{"formula": "cubic OsSi(110)/cubic SrTiO3(110) interface", "xc": "r²SCAN+rVV10 with HSE06 band edges", "VBO (OsSi relative to SrTiO3) [eV]": 3.18, "CBO (OsSi relative to SrTiO3) [eV]": 0.635}
{"formula": "monoclinic MnPS3(001)/hexagonal MoTe2(0001) interface", "xc": "r²SCAN+rVV10 with HSE06 band edges", "VBO (MnPS3 relative to MoTe2) [eV]": -1.74, "CBO (MnPS3 relative to MoTe2) [eV]": 0.0409}
{"formula": "cubic CsPbBr3(100)/cubic AlSb(110) interface", "xc": "r²SCAN+rVV10 with HSE06 band edges", "VBO (CsPbBr3 relative to AlSb) [eV]": -0.746, "CBO (CsPbBr3 relative to AlSb) [eV]": -1.28}
{"formula": "Pnma InSbS3(001) on P3221 SiO2(10-10)", "xc": "r²SCAN+rVV10 with HSE06 band edges", "VBO (InSbS3 relative to SiO2) [eV]": 4.09, "CBO (InSbS3 relative to SiO2) [eV]": -1.62}
{"formula": "InSe(0001) (P6_3/mmc)/tetragonal ScVO4(101) interface, fit 2", "xc": "r²SCAN+rVV10 with HSE06 band edges", "VBO (InSe relative to ScVO4) [eV]": 1.58, "CBO (InSe relative to ScVO4) [eV]": -1.44}
{"formula": "tetragonal XeF2(101)/rhombohedral Ba3Nb2O8(01-12) interface", "xc": "r²SCAN+rVV10 with HSE06 band edges", "VBO (XeF2 relative to Ba3Nb2O8) [eV]": -1.52, "CBO (XeF2 relative to Ba3Nb2O8) [eV]": -3.83}
{"formula": "hexagonal GaN(11-20)/orthorhombic Sb2S3(100) interface", "xc": "r²SCAN+rVV10 with HSE06 band edges", "VBO (GaN relative to Sb2S3) [eV]": -0.994, "CBO (GaN relative to Sb2S3) [eV]": 0.421}
{"formula": "cubic Ge(110)/tetragonal CuInS2(110) interface", "xc": "r²SCAN+rVV10 with HSE06 band edges", "VBO (Ge relative to CuInS2) [eV]": 1.15, "CBO (Ge relative to CuInS2) [eV]": 0.635}
{"formula": "I4/mmm Ba4As2O(001) on I-42d SiO2(100), fit 2", "xc": "r²SCAN+rVV10 with HSE06 band edges", "VBO (Ba4As2O relative to SiO2) [eV]": 5.58, "CBO (Ba4As2O relative to SiO2) [eV]": -1.11}
{"formula": "rhombohedral BaTiO3(11-20)/tetragonal PbTiO3(100) interface", "xc": "r²SCAN+rVV10 with HSE06 band edges", "VBO (BaTiO3 relative to PbTiO3) [eV]": -0.816, "CBO (BaTiO3 relative to PbTiO3) [eV]": -0.00741}
{"formula": "tetragonal Ca4Sb2O(001)/cubic Si(111) interface, fit 3", "xc": "r²SCAN+rVV10 with HSE06 band edges", "VBO (Ca4Sb2O relative to Si) [eV]": -0.763, "CBO (Ca4Sb2O relative to Si) [eV]": -0.515}
{"formula": "Fd-3m La2Zr2O7(110) on P63mc MgTe(11-20)", "xc": "r²SCAN+rVV10 with HSE06 band edges", "VBO (La2Zr2O7 relative to MgTe) [eV]": -1.86, "CBO (La2Zr2O7 relative to MgTe) [eV]": 0.578}
{"formula": "rhombohedral Ge4As2Te7(0001)/cubic Rb2Te(111) interface", "xc": "r²SCAN+rVV10 with HSE06 band edges", "VBO (Ge4As2Te7 relative to Rb2Te) [eV]": 0.248}
{"formula": "monoclinic NdS2(011)/orthorhombic AlO2H(100) interface", "xc": "r²SCAN+rVV10 with HSE06 band edges", "remark": "4f levels left out", "VBO (NdS2 relative to AlO2H) [eV]": 2.94, "CBO (NdS2 relative to AlO2H) [eV]": -3.90}
{"formula": "cubic SrTiO3(100)/cubic Ge(110) interface, fit 3", "xc": "r²SCAN+rVV10 with HSE06 band edges", "VBO (SrTiO3 relative to Ge) [eV]": -3.25, "CBO (SrTiO3 relative to Ge) [eV]": -0.585}
{"formula": "rhombohedral KNdTe2(10-14)/cubic NdPdBi(100) interface", "xc": "r²SCAN+rVV10 with HSE06 band edges", "remark": "4f levels left out", "VBO (KNdTe2 relative to NdPdBi) [eV]": -1.65, "CBO (KNdTe2 relative to NdPdBi) [eV]": -0.276}
{"formula": "rhombohedral Sr2NBr(10-14)/tetragonal AgAlS2(101) interface", "xc": "r²SCAN+rVV10 with HSE06 band edges", "VBO (Sr2NBr relative to AgAlS2) [eV]": 1.34, "CBO (Sr2NBr relative to AgAlS2) [eV]": 1.03}
{"formula": "cubic K2Te(110)/cubic LiAlGe(110) interface, fit 2", "xc": "r²SCAN+rVV10 with HSE06 band edges", "VBO (K2Te relative to LiAlGe) [eV]": -2.13, "CBO (K2Te relative to LiAlGe) [eV]": 0.328}
{"formula": "tetragonal CuGaS2(101)/SnSe(100) (Pnma) interface", "xc": "r²SCAN+rVV10 with HSE06 band edges", "VBO (CuGaS2 relative to SnSe) [eV]": -0.501, "CBO (CuGaS2 relative to SnSe) [eV]": 0.700}
{"formula": "orthorhombic Li2PdO2(011)/hexagonal AlN(10-10) interface", "xc": "r²SCAN+rVV10 with HSE06 band edges", "VBO (Li2PdO2 relative to AlN) [eV]": -1.13, "CBO (Li2PdO2 relative to AlN) [eV]": -3.53}
{"formula": "P21/m ZrS3(001) on Fm-3m BaO(100)", "xc": "r²SCAN+rVV10 with HSE06 band edges", "VBO (ZrS3 relative to BaO) [eV]": -0.879, "CBO (ZrS3 relative to BaO) [eV]": -2.14}
{"formula": "cubic TmNiSb(100)/cubic BaSnO3(100) interface", "xc": "r²SCAN+rVV10 with HSE06 band edges", "remark": "4f levels left out", "VBO (TmNiSb relative to BaSnO3) [eV]": 3.37, "CBO (TmNiSb relative to BaSnO3) [eV]": 1.17}
{"formula": "P-3m1 CaMg2As2(0001) on Fd-3m Si(111)", "xc": "r²SCAN+rVV10 with HSE06 band edges", "VBO (CaMg2As2 relative to Si) [eV]": -0.203, "CBO (CaMg2As2 relative to Si) [eV]": 0.523}
{"formula": "F-43m SiC(110) on I4/mmm Ca4As2O(001)", "xc": "r²SCAN+rVV10 with HSE06 band edges", "VBO (SiC relative to Ca4As2O) [eV]": -0.405, "CBO (SiC relative to Ca4As2O) [eV]": -0.0406}